Simulation summary

Formula  Space group  System  Theory  Calculated band gap Eg [eV]
C₁₀H₆Se₂  P1̄, no. 2  +2% biaxial strain in the (001) plane, other dimensions held  HSE06+D3  3.19